DFT results

| crystal | case | method | remark | net s spin on the atom (in its PAW sphere) [electrons] | net p spin on the atom (in its PAW sphere) [electrons] |
|---|---|---|---|---|---|
| a-InZnO (In:Zn = 1:2) | O atom (neighbours Zn at 1.90 Å (which has 2 O), Zn at 2.00 Å (4 O), Zn at 2.07 Å (4 O), In at 2.12 Å (5 O); 2.78 Å from the defect) at an O vacancy holding one H (charge 0; as H on metal; the missing O was bonded to 1 In and 3 Zn; nearest metals Zn at 2.0 Å, Zn at 2.3 Å, Zn at 2.3 Å, In at 2.4 Å and Zn at 2.7 Å) | LAK on r2SCAN geometries | a learned potential made the glass; it may ionize in a larger cell; this form is never the stable one in HSE06 | 0.008 | 0.077 |